NaLuS₂ (0001)/NaHF₂ (011̄2) / r²SCAN+rVV10 with HSE06 band edges / valence band step from NaHF₂ to NaLuS₂: 5.67 eV / conduction band step from NaHF₂ to NaLuS₂: -0.495 eV
HfO₂ (011) [Pbca]/ZrS₃ (001) / r²SCAN+rVV10 with HSE06 band edges / valence band step from ZrS₃ to HfO₂: -0.392 eV / conduction band step from ZrS₃ to HfO₂: 3.65 eV
Fd-3m Lu2Ti2O7(100) on Ia-3 In2O3(100) / r²SCAN+rVV10 with HSE06 band edges / valence band step from In₂O₃ to Lu₂Ti₂O₇: 0.867 eV / conduction band step from In₂O₃ to Lu₂Ti₂O₇: 2.54 eV
Sr₃P₄ (010)/GeSe (100) / r²SCAN+rVV10 with HSE06 band edges / valence band step from GeSe to Sr₃P₄: -0.253 eV / conduction band step from GeSe to Sr₃P₄: -0.0842 eV
R-3m KHoS2(0001) on F-43m ZnSe(111)B, fit 3 / r²SCAN+rVV10 with HSE06 band edges (remark: 4f levels left out) / valence band step from ZnSe to KHoS₂: -0.785 eV / conduction band step from ZnSe to KHoS₂: 0.0538 eV
Pna21 ZnGeN2(010) on I4/mmm BaO2(001) / r²SCAN+rVV10 with HSE06 band edges / valence band step from BaO₂ to ZnGeN₂: 1.20 eV / conduction band step from BaO₂ to ZnGeN₂: 0.609 eV
P-4m2 CdZnTe2(100) [zincblende (110)] on Pnma GeSe(001) / r²SCAN+rVV10 with HSE06 band edges / valence band step from GeSe to CdZnTe₂: -0.380 eV / conduction band step from GeSe to CdZnTe₂: -0.183 eV
Pb₃O₄ (100)/SrZn₂P₂ (0001) / r²SCAN+rVV10 with HSE06 band edges / valence band step from SrZn₂P₂ to Pb₃O₄: -1.45 eV / conduction band step from SrZn₂P₂ to Pb₃O₄: -1.16 eV